DFT results

Task: estimate the PET-OMat-S (machine-learned potential) result for Zr3MoRh2 (P4/mmm).
Answer: C44 36.24 GPa, ν_VRH 0.374, v_L (polycrystal) 4.886 km/s, v_t (polycrystal) 2.193 km/s and Debye temperature from elastic constants 280.3 K

Q: What does MACE-MPA-0 (machine-learned potential) give for RhNi2Mg3 (P4/mmm)?
A: The C44 is 62.23 GPa and the ν_VRH is 0.286.

Task: estimate the PET-OMat-S (machine-learned potential) result for In4BAs5 (R3m).
Answer: C44 24.55 GPa, ν_VRH 0.319, empirically estimated Vickers hardness 3.331 GPa, v_L (polycrystal) 3.965 km/s, v_t (polycrystal) 2.043 km/s and Debye temperature from elastic constants 228.3 K

Q: What does DFT (PBEsol) give for MnV4W (F-43m)?
A: The C44 is 76.86 GPa, the max. atomic spin moment m_s is 2.480 μB, the ν_VRH is 0.329, the v_L (polycrystal) is 5.769 km/s, the v_t (polycrystal) is 2.913 km/s and the Debye temperature from elastic constants is 409.8 K.

Task: estimate the MACE-MPA-0+D3(BJ) (machine-learned potential) result for RbLi2Sb (R-3m).
Answer: C44 7.75 GPa and ν_VRH 0.224

Task: estimate the PET-OMat-S (machine-learned potential) result for VNb5N6 (P-62m).
Answer: C44 169.4 GPa, ν_VRH 0.277, v_L (polycrystal) 8.351 km/s, v_t (polycrystal) 4.641 km/s and Debye temperature from elastic constants 701.2 K

Task: estimate the PET-OMAD-S+D3(BJ) (machine-learned potential) result for In4GaAlP6 (P3m1).
Answer: C44 27.11 GPa, ν_VRH 0.308, empirically estimated Vickers hardness 4.910 GPa, v_L (polycrystal) 5.121 km/s, v_t (polycrystal) 2.700 km/s and Debye temperature from elastic constants 316.0 K

Q: What does Stillinger-Weber (force field) give for ordered Hg0.375Cd0.625S0.625Se0.375 (P3m1)?
A: The C44 is 27.68 GPa, the ν_VRH is 0.277, the v_L (polycrystal) is 4.005 km/s, the v_t (polycrystal) is 2.225 km/s and the Debye temperature from elastic constants is 249.0 K.

Q: What does SevenNet-0 (machine-learned potential) give for CoPt2Cu (P4/mmm)?
A: The C44 is 64.56 GPa, the ν_VRH is 0.366, the v_L (polycrystal) is 3.994 km/s, the v_t (polycrystal) is 1.838 km/s and the Debye temperature from elastic constants is 256.9 K.

Q: What does Stillinger-Weber (force field) give for ordered Cd0.75Zn0.25Se0.25Te0.75 (R3m)?
A: The C44 is 21.11 GPa, the ν_VRH is 0.295, the v_L (polycrystal) is 3.713 km/s, the v_t (polycrystal) is 2.000 km/s and the Debye temperature from elastic constants is 211.8 K.

Q: What does PET-OMAD-S (machine-learned potential) give for CdAlAsTe (R3m)?
A: The C44 is 20.17 GPa, the ν_VRH is 0.308, the v_L (polycrystal) is 4.013 km/s, the v_t (polycrystal) is 2.112 km/s and the Debye temperature from elastic constants is 231.9 K.

Q: What does SevenNet-0 (machine-learned potential) give for Ag4CuIn (P3m1)?
A: The C44 is 18.09 GPa, the ν_VRH is 0.405, the v_L (polycrystal) is 3.321 km/s, the v_t (polycrystal) is 1.325 km/s and the Debye temperature from elastic constants is 170.4 K.

Q: What does DFT (PBEsol) give for ordered Ga0.4Al0.2In0.4As (R3m)?
A: The C44 is 29.45 GPa, the ν_VRH is 0.274, the empirically estimated Vickers hardness is 5.042 GPa, the v_L (polycrystal) is 4.564 km/s, the v_t (polycrystal) is 2.547 km/s and the Debye temperature from elastic constants is 289.2 K.

Q: What does MACE-MPA-0 (machine-learned potential) give for W2IrCu (I4/mmm)?
A: The C44 is 150.5 GPa and the ν_VRH is 0.353.

Task: estimate the SevenNet-l3i5 (machine-learned potential) result for Gd6TeO12 (R-3).
Answer: C44 65.16 GPa, ν_VRH 0.304, v_L (polycrystal) 5.355 km/s, v_t (polycrystal) 2.844 km/s and Debye temperature from elastic constants 387.8 K

Task: estimate the PET-OMAD-S (machine-learned potential) result for ordered Hg0.5Zn0.5S (P3m1).
Answer: C44 20.14 GPa, ν_VRH 0.347, v_L (polycrystal) 3.900 km/s, v_t (polycrystal) 1.887 km/s and Debye temperature from elastic constants 225.0 K